Sr<sub>2</sub>Pt<sub>4</sub>GaAl<sub>3</sub> [P-4m2], neutral Pt vacancy (VPt) (site 2 of 3), 30-atom cell, from the pure elements / LDA (remark: doubtful: it includes the strain energy of another functional's geometry) / E<sub>f</sub> 2.0 eV
Ni7Ge4 [P-6m2], neutral Ni vacancy (site 1 of 4), 33-atom cell, Ni-rich / LDA (remark: doubtful: it includes the strain energy of another functional's geometry) / E<sub>f</sub> 0.3 eV
Pt<sub>8</sub>In<sub>2</sub>P [P4/mmm], neutral In self-interstitial (In<sub>i</sub>), 33-atom cell, from the pure elements / HSE06 (remark: doubtful: it includes the strain energy of another functional's geometry) / E<sub>f</sub> 2.5 eV
MoCu<sub>3</sub>Se<sub>4</sub> [P-43m], neutral antisite Cu on the Se sublattice (CuSe), 32-atom cell, from the pure elements / PBEsol / E<sub>f</sub> 2.9 eV
Hf2TiGeO8 [P2], neutral Ti interstitial, 36-atom cell, from the pure elements / r2SCAN+D3(BJ)-ATM (remark: doubtful: it includes the strain energy of another functional's geometry) / E<sub>f</sub> 0.7 eV
Mg<sub>5</sub>Pt<sub>2</sub> [P-1], neutral Mg vacancy (VMg) (next to 5 Mg and 3 Pt), 28-atom cell, Pt-rich / PBEsol / E<sub>f</sub> 0.6 eV
HfAsO<sub>4</sub>F [C2/m], neutral As vacancy (VAs), 28-atom cell, from the pure elements / SevenNet-0 (machine-learned potential) / E<sub>f</sub> 8.7 eV
BaGa2Se2Te2 [Cccm], neutral Te-on-Ga antisite, 42-atom cell, from the pure elements / HSE06 (remark: doubtful: it includes the strain energy of another functional's geometry) / E<sub>f</sub> 3.2 eV
GaAlB2P4 [Cm], neutral P vacancy (site 3 of 4), 32-atom cell, from the pure elements / BLYP (remark: doubtful: it includes the strain energy of another functional's geometry) / E<sub>f</sub> 3.4 eV
Cs<sub>2</sub>SrSn<sub>2</sub>Se<sub>4</sub> [C2/m], neutral Se vacancy (VSe) (7-fold site), 27-atom cell, from the pure elements / r2SCAN+D3(BJ)-ATM / E<sub>f</sub> 2.9 eV
ScCoZn [P31m], neutral Sc vacancy, 27-atom cell, from the pure elements / SevenNet-0 (machine-learned potential) (remark: doubtful: it relaxed to a cell whose proportions differ from the given one's by over 8%) / E<sub>f</sub> 1.7 eV
Y2PtGa8 [P4/mmm], neutral Ga vacancy (site 2 of 3), 33-atom cell, from the pure elements / PBEsol / E<sub>f</sub> 1.1 eV
wurtzstannite Cu<sub>2</sub>MnGeS<sub>4</sub>, neutral antisite Ge on the Mn sublattice (GeMn), 32-atom cell, from the pure elements / HSE06 (remark: doubtful: it includes the strain energy of another functional's geometry) / E<sub>f</sub> 2.9 eV
VPdS<sub>2</sub> [P-6m2], neutral Pd vacancy (Vac<sub>Pd</sub>), 36-atom cell, from the pure elements / rev-vdW-DF2 (remark: doubtful: it includes the strain energy of another functional's geometry) / E<sub>f</sub> 1.0 eV
ZrPd14In [P4/mmm], neutral Pd vacancy (site 2 of 5), 32-atom cell, from the pure elements / AM05 (remark: doubtful: it includes the strain energy of another functional's geometry) / E<sub>f</sub> 1.4 eV
Ca<sub>2</sub>AuGa [Fm-3m], neutral Ga self-interstitial (Ga<sub>i</sub>), 32-atom cell, from the pure elements / PET-MAD-S 1.6 (machine-learned potential) / E<sub>f</sub> 0.1 eV
PtCu<sub>6</sub>Zn [P4/mmm], neutral antisite Zn on the Cu sublattice (ZnCu) (site 1 of 2), 32-atom cell, from the pure elements / PET-OMat-S (machine-learned potential) / E<sub>f</sub> -0.3 eV
KThCuS<sub>3</sub> [Cmcm], neutral S vacancy (VS) (6-fold site), 36-atom cell, from the pure elements / SevenNet-0+D3(BJ) (machine-learned potential) / E<sub>f</sub> 3.1 eV
RbGeBr<sub>2</sub>I [P2<sub>1</sub>/m], neutral antisite I on the Ge sublattice (IGe), 30-atom cell, from the pure elements / PBEsol / E<sub>f</sub> 1.5 eV
Sc6IrAg5 [Immm], neutral Ag vacancy (site 2 of 3), 24-atom cell, from the pure elements / PET-MAD-S 1.6 (machine-learned potential) / E<sub>f</sub> 1.1 eV
In<sub>6</sub>AlSb<sub>7</sub> [I-4m2], neutral Sb vacancy (VSb) (site 2 of 4), 28-atom cell, from the pure elements / PET-OMat-S (machine-learned potential) / E<sub>f</sub> 1.9 eV
V<sub>2</sub>AlN [R-3m], neutral antisite vanadium on the Al sublattice, 28-atom cell, from the pure elements / MACE-MPA-0 (machine-learned potential) / E<sub>f</sub> 0.0 eV
Co<sub>3</sub>NiCu<sub>4</sub> [Amm2], neutral Cu vacancy (VCu) (next to 4 Co, 6 Cu and 2 Ni), 32-atom cell, from the pure elements / r2SCAN / E<sub>f</sub> 1.3 eV
Ru<sub>4</sub>Ir<sub>5</sub> [I4/mmm], neutral Ru vacancy (VRu), 27-atom cell, Ru-rich / PBEsol (remark: doubtful) / E<sub>f</sub> 2.8 eV